[RPBE ΔSCF on r2SCAN+rVV10 geometries] clean (001) face of TiSi2 in the C54 structure, surface Ti atom (bonded to 8 Si, and to F of the adsorbate; level with the adsorbate-free surface's top heavy atom; one of 3 alike) beside intact adsorbed hexafluorobutadiene, surface coverage 0.64 nm⁻² (remark: its lab check passed, but had no case like this; the thin slab distorts; the surface is metastable, as it has a lower form; at best metastable, as a reacted form is lower): core-level Ti 2p3/2 binding-energy shift (relative to the substrate's own line) = 0.51 eV
[ωB97M-V//r2SCAN+rVV10] amorphous SiO2 with 4.1 OH per 100 Å² of surface, reaction C6H4N3* + H* → benzotriazole at a full inhibitor layer of benzotriazole (bound by benzotriazole + OH* → C6H4N3* + H2O; 2.1 per nm²), lateral cell area: 1.45 nm² (remark: r2SCAN+rVV10 missed its lab check on layers' densities and losses; one patch of a glass that a learned potential made; the slab has a lower form): reaction energy (to the adsorbed products) = 1.64 eV, reaction energy (to the separated products) = 2.63 eV, desorption energy of the gaseous product = 0.99 eV
[DD-PBE0 on HSE06 geometries] cubic MgO (#225), nitrogen substitutional on oxygen, charge +2, spin 1/2, about C2v symmetry, nucleus: O with 6 Mg at 2.10 to 2.16 Å, 2.72 Å from the atom with the most spin, mean of 4 alike (remark: this charge is never the stable one; the sign means little, as η is near 1): quadrupole coupling eQVzz/h of ¹⁷O = 0.81 MHz
[DFT-r2SCAN] ferroelectric orthorhombic HfO2, oxygen vacancy defect next to a carbon substitutional on oxygen, in the energetically most favorable arrangement on its migration route (remark: a rival form or path lies close; not checked against measurements): relaxation volume (charge -2, Fermi level at the valence band top) = 5.8 Å³, relaxation volume (charge -2, Fermi level at the conduction band bottom) = 2.3 Å³
[B3LYP-D4/C-PCM] first intermediate in the aqueous cleavage of the Zr-O bond of Zr(OH)2F-OZr(OH)3 (a cluster model of ZrO2) by H2O2 (keeping its O-O bond), 3 further explicit waters, etchant at 1 mol/L, a path on which the metal first binds the new group; at this point: with the bond whole and a new group other than water on the metal: Zr-O distance (bond to the leaving group) = 2.124 Å
[LAK ΔSCF on r2SCAN geometries] amorphous HfO2 film with TiN(001) top and bottom electrodes and 5.2 × 10¹⁴ cm⁻² of extra oxygen, N atom (bonded to 1 C at 1.32 Å, 2 Ti at 2.05 to 2.10 Å and 1 Hf at 2.28 Å; bonded to the added C; 1.2 Å outside the electrode's outer plane) at interstitial C (in the electrode's outer plane) in a stack (remark: atoms' shifts narrowly missed their lab check; one small model of the interface; the stack has a lower, rebuilt form; includes a wider rearrangement of the stack; atoms move off their sites): core-level N 1s binding-energy shift (relative to the same atom without the defect) = 0.49 eV
[LAK on r2SCAN geometries] amorphous phase of InGaZnO4 (3 K/ps quench), O atom (bonded to 2 In and 1 Ga; 3.83 Å from the defect) at interstitial H (charge -1; as a hydroxyl; nearest metals Ga at 2.4 Å, In at 2.7 Å, Ga at 2.7 Å, In at 2.9 Å and Ga at 3.2 Å) (remark: such values missed their lab check; a learned potential made the glass; it may ionize in a larger cell; metals trap two of the electrons, and in HSE06 such forms are almost never as stable as charge +1): quadrupole coupling C_Q of ¹⁷O = 4.45 MHz
[DFT (LDA)] polar o-Hf0.5Zr0.5O2 with 3.12% of the cations replaced by Be and 1.56% of the O sites left vacant as compensation, film orientation (111), 0% biaxial strain, Zr16Hf15BeO63 simulation cell, one quasi-random structure (remark: not checked against measurements): mean static permittivity (at fixed strain) = 22.6, static permittivity normal to the film (at fixed strain) = 23.1, mean optical permittivity = 5.23, static permittivity along the long axis a (at fixed strain) = 19.6, static permittivity along b (at fixed strain) = 24.5, static permittivity along the polar axis c (at fixed strain) = 23.6
[PBE0-D3(BJ)//ωB97X-D3(BJ)] gas-phase dissociative electron attachment e⁻ + Ta(NtBu)(NEtMe)2 → Ta(NtBu)(NEtMe) + NEtMe⁻ (remark: not checked against measurements): thermochemical threshold energy at 0 K = 3.42 eV
[HSE06 on r2SCAN+rVV10 geometries] freestanding (0001)-oriented film of wurtzite AlN (P63mc, 4 cation layers thick), (2×2) surface cell, OH⁻ on the positive face and H⁺ on the negative face, 3 of each added per 33 Å² (remark: not checked against measurements; sensitive to the arrangement of H): vacuum level at the polarization's positive face minus that at its negative face = 1.21 eV
[HISS + transition-state theory with a kT/h prefactor] near-interface trivalent silicon (two N back bonds, one O back bond), Si2N2O on Si(001), 3.5 Å into the amorphous Si2N2O from interface 1, total charge 0, reaction: Si• + H2O → Si-OH + H (remark: one path at one site in one model; the released atom ends up bonded, not free; not checked against measurements): log10 of the zero-point-corrected forward rate per second (at 125 °C) = -0.9, log10 of the zero-point-corrected forward rate per second (at 400 °C) = 5.0, log10 of the zero-point-corrected reverse rate per second (at 125 °C) = -4.0, log10 of the zero-point-corrected reverse rate per second (at 400 °C) = 3.1
[rev-vdW-DF2] the reaction CCCHCHO* + O* → CCCHCO* + OH* on Cu(111): C-H distance in the transition state (breaking bond) = 1.42 Å, H-O distance in the transition state (forming bond) = 1.29 Å, magnitude of the transition state's imaginary frequency (rigid slab) = 1603 cm-1, net Bader charge on the adsorbate in the transition state = -1.83 e, zero-point correction to the forward barrier = -0.19 eV
[HSE06 + one-dimensional multiphonon theory] wurtzite ZnO, oxygen vacancy defect, total spin moment of 1 μB in the +1 charge state and 0 μB in the 0 charge state (remark: one charge is never the lowest (negative U); other routes probably dominate; such values missed their lab check badly, and real capture can be far faster): direct multiphonon capture cross-section at 300 K (hole capture at charge 0) = 1.7e-19 cm², direct multiphonon capture cross-section at 150 K (hole capture at charge 0) = 1.3e-19 cm², direct multiphonon capture cross-section at 450 K (hole capture at charge 0) = 1.8e-19 cm², direct multiphonon capture coefficient at 300 K (hole capture at charge 0) = 1.5e-12 cm³/s, activation energy of the capture cross-section near 300 K (hole capture at charge 0) = 0.01 eV
[optB88-vdW//rev-vdW-DF2] reaction CH3C(CH)CH2* + O* → CH3C(CH)CH* + OH* on the Mo(110) surface (remark: the same calculation in rev-vdW-DF2 missed its lab check): activation barrier from the separately adsorbed reactants = 1.33 eV
[rev-vdW-DF2] CHC(CH)OH adsorbed on Ni(111): net Bader charge on the adsorbate = -0.64 e, work function change on adsorption (one adsorbate per 0.85 nm²) = -0.67 eV, highest harmonic wavenumber of the adsorbate = 3622 cm-1
[PBEsol on r2SCAN+rVV10 geometries] free-standing cubic (P-43m) ZrO2(111) slab with 5 cation layers, F substituted for O at 2 F per O, 2 O replaced per 45 Å² on each face (remark: not checked against measurements; the film left that phase as it relaxed, and what it became depends on the search; the bare film was held to its symmetry): energy change from the bare film (per O replaced by 2 F, taking up HF and giving off H2O, negative if favorable) = -2.064 eV